1. FeIr3 [Cmcm], (001) plane strained biaxially by +2%, remaining dimensions unchanged: PET-OMat-S (machine-learned potential) energy relative to the unstrained cell 18.60 meV/atom, mean in-plane stress, positive in tension 10.45 GPa
2. Sc2O3 [Pbca], +2.4% (100) biaxial strain: rigid-ion Morse (force field) energy relative to the unstrained cell 13.78 meV/atom, mean in-plane stress, positive in tension 7.641 GPa
3. NbTi2N3 [Immm], -3% (010) biaxial strain: PET-MAD-S 1.6 (machine-learned potential) energy relative to the unstrained cell 39.43 meV/atom, mean in-plane stress, positive in tension -22.89 GPa
4. Ca4Mg2As2BiSb [Cm], +1% strain applied along the [001] axis: SevenNet-0 (machine-learned potential) energy relative to the unstrained cell 0.332 meV/atom, uniaxial stress, positive in tension 0.377 GPa
5. Sn2Ag3Ni3 [P4mm], -3.6% (001) biaxial strain: DFT-r2SCAN (remark: doubtful) energy relative to the unstrained cell 3.362 meV/atom
6. TiNi6Ga [P4/mmm], +5.4% shear strain between [100] and [001]: PET-MAD-S 1.6 (machine-learned potential) energy relative to the unstrained cell 12.82 meV/atom, shear stress 6.857 GPa
7. Cu3Pt [P4/nmm], -1.2% (001) biaxial strain: DFT-PBEsol (remark: doubtful) energy relative to the unstrained cell 1.592 meV/atom
8. Pt4VSi5 [P3m1], +2.4% (0001) biaxial strain: PET-OMat-S (machine-learned potential) energy relative to the unstrained cell 14.10 meV/atom, mean in-plane stress, positive in tension 5.413 GPa
9. Ni6CoFe [Cmcm], -0.5% (010) biaxial strain: MEAM (force field) energy relative to the unstrained cell 0.415 meV/atom, mean in-plane stress, positive in tension -1.201 GPa
10. RuTiBr6 [P-31m], -0.5% (0001) biaxial strain: r²SCAN+rVV10 energy relative to the unstrained cell 0.264 meV/atom, mean in-plane stress, positive in tension -0.174 GPa
11. Sb4TeSe3Cl4 [P3m1], -0.8% biaxial strain in the (0001) plane: rVV10 energy relative to the unstrained cell 0.708 meV/atom, mean in-plane stress, positive in tension -0.486 GPa
12. Mg2C [Fm-3m], +2% axial strain along [111] at fixed cross-section: DFT-PBEsol energy relative to the unstrained cell 2.643 meV/atom, uniaxial stress, positive in tension 3.117 GPa
13. BiIn2Pd4Zr4Sb [I-4], +1.5% (001) biaxial strain: PET-OMAD-S (machine-learned potential) energy relative to the unstrained cell 5.190 meV/atom, mean in-plane stress, positive in tension 2.578 GPa
14. Sc6S2OSe6 [Imm2], -1.2% (001) biaxial strain: PET-MAD-S 1.6 (machine-learned potential) energy relative to the unstrained cell 0.778 meV/atom, mean in-plane stress, positive in tension -0.245 GPa
15. AlGa2N3 [P3m1], +2% (0001) biaxial strain: DFT-r2SCAN energy relative to the unstrained cell 11.94 meV/atom, mean in-plane stress, positive in tension 8.527 GPa
16. Ru2LaSrGe2 [P4mm], +6.75% shear deformation between [100] and [001]: MACE-MPA-0 (machine-learned potential) energy relative to the unstrained cell 8.433 meV/atom, shear stress 1.705 GPa